DFT results

We ran PBEsol on Cd<sub>3</sub>HgZn<sub>2</sub>Te<sub>6</sub> in Cm and found that its directionally averaged hole effective mass (harmonic mean) is 0.119 m0, its shear modulus (VRH average) is 16.69 GPa, its Young's modulus (Voigt–Reuss–Hill average) is 44.43 GPa, its Poisson's ratio (Hill) is 0.331 and its polycrystalline longitudinal elastic wave velocity v<sub>l</sub> is 3.262 km s⁻¹.

When Ni2STe in P-4m2 is calculated with SCAN, the mean atomic volume is 18.1 A^3/atom.

When Cd<sub>4</sub>Hg<sub>2</sub>S<sub>3</sub>TeSe<sub>2</sub> in Cm (-2.4% biaxial strain parallel to (001)) is calculated with Stillinger-Weber (force field), the mean atomic volume is 26.4 A^3/atom.

We ran r²SCAN on Ga<sub>3</sub>PAsSb in Cm and found that its minimum optical phonon frequency ω<sub>min</sub> at the Γ point (imaginary modes negative) is 68.97 1/cm, its directionally averaged lattice thermal conductivity κ<sub>L</sub> at 300 K is 25.30 W/(m K) and its mean κ<sub>lat</sub> of the monoisotopic crystal at T = 300 K is 25.96 W/(m K).

When RbCsAg<sub>2</sub>Au<sub>2</sub>P<sub>2</sub> in C2 is calculated with r2SCAN+D3(BJ)-ATM, the formation energy per atom is -0.32 eV per atom.

When Cd<sub>2</sub>SSe in Pmm2 is calculated with HSE06, the computed band gap is 1.72 eV.

We ran AM05 on In<sub>3</sub>Ga<sub>4</sub>PAs<sub>6</sub> in Cm (remark: doubtful: it includes the strain energy of another functional's geometry) and found that its formation energy per atom is -0.27 eV per atom.

When A15 Ta3Au in Pm-3n (-0.5% biaxial strain in the (001) plane) is calculated with EAM (force field), the minimum optical phonon frequency ω<sub>min</sub> at the Γ point (imaginary modes negative) is 63.89 1/cm.

When Nb<sub>3</sub>Ru in Pm-3n is calculated with PBEsol, the Poisson's ratio (Hill) is 0.345, the polycrystalline longitudinal elastic wave velocity v<sub>l</sub> is 5.892 km s⁻¹, the v<sub>t</sub> (polycrystal) is 2.866 km s⁻¹ and the Debye temperature Θ<sub>D</sub> from the average sound velocity is 376.0 K.

We ran LDA on CdHg<sub>2</sub>Te<sub>3</sub> in Cmc2<sub>1</sub> (remark: without LO-TO splitting) and found that its highest Γ-point phonon frequency is 165 1/cm.

When Si<sub>2</sub>Te<sub>3</sub>S in Cm is calculated with LDA, the formation energy per atom is -0.13 eV per atom.

We ran r²SCAN on NiAu<sub>7</sub> in Fm-3m and found that its λ is 0.163 and its electron mean free path at 300 K is 25.42 nm.

We ran evGW0@PBEsol on La<sub>4</sub>SeS<sub>3</sub>Cl<sub>4</sub> in Pm and found that its computed band gap is 3.22 eV.

We ran WC on BaBiO<sub>2</sub>Br in I4mm and found that its mean atomic volume is 21.9 A^3/atom.

When Hg3Mg4Se7 in R3 is calculated with r²SCAN, the formation energy per atom is -0.94 eV per atom.

When RuIn<sub>3</sub> in P4<sub>2</sub>/mnm (+2.4% strain applied along the [110] axis) is calculated with HSE06, the computed band gap is 0.52 eV.